Computed values

Formula & System & Theory & Shortest bond of Y (at its best place at the wall) [Å] & Bader charge of Y (at its best place at the wall) [e] & Shortest bond of Y (in its preferred domain) [Å] & Bader charge of Y (in its preferred domain) [e] \\
\hline
Y in place of Hf paired with a vacancy of O at the 180° domain wall on (100) in polar orthorhombic (Pca21) Hf0.5Zr0.5O2 & with the tetragonal pattern kept and the polar layers in register, cations ordered in planes that alternate along c, charge +1, defect at (0, 0, 0) and (0.25, -0.25, -0.25) of the non-polar parent's cell, 3-fold O site, one defect per 51 Å² of wall & r2SCAN+rVV10 & 2.17 & 2.24 & 2.19 & 2.22 \\